Formula & Method & Differential O adsorption energy from 1/2 to 1 ML [eV] \\
\hline
O/Nb(110) & RPA (GPAW) & -3.99 \\